Computed values

compound  space group  functional  result
magnesium copper phosphide (Mg₃Cu₄P₄)  Immm  r²SCAN  mean Bader effective charge QB of Mg 1.67 e; mean Bader effective charge QB of Cu 0.10 e; mean Bader effective charge QB of P -1.35 e
Rb₃Mn₂Br₅Cl₂  I4/mmm  r²SCAN+U+rVV10  nearest-neighbour bond length d(Mn–Cl) 2.46 Å; nearest-neighbour bond length d(Mn–Br) 2.67 Å; nearest-neighbour bond length d(Rb–Cl) 3.20 Å; nearest-neighbour bond length d(Rb–Br) 3.51 Å
intermetallic CrNi₃Pt₄  I4/mmm  r²SCAN  bulk modulus K 214 GPa
ordered Rb₀.₅K₀.₅TlO  Cm  r²SCAN  hole mass along an axis tilted 11° from [101] 1.1 m_0; effective hole mass parallel to b 2.4 m_0; hole effective mass mh* at 22° from [001] 3.3 m_0
intermetallic Ru₃PdAl₄  Pmmm  r²SCAN  Fermi-level DOS projected onto Ru 4d orbitals (per eV per Ru atom) 0.88; Fermi-level DOS projected onto Pd 4d orbitals (per eV per Pd atom) 0.11; Fermi-level DOS projected onto Al 3p orbitals (per eV per Al atom) 0.13
intermetallic NiPdGa  P4/nmm  r²SCAN  main component Vzz of the EFG tensor at Ni 1.36 ×10²¹ V/m²; η of the EFG at Ni 0.00; absolute value of eQV_zz/h at the nickel nucleus 5.35 MHz; maximum nickel nuclear quadrupole resonance (NQR) frequency 2.67 MHz; main component Vzz of the EFG tensor at Pd -5.39 ×10²¹ V/m²; η of the EFG at Pd 0.00
intermetallic Zr₄MoZn₃  P4/mmm  r²SCAN  bulk modulus K 119 GPa
intermetallic SrRhCu₂  R-3m  r²SCAN  maximum ρλ over the transport axes 39.8 ×10⁻¹⁶ Ω m²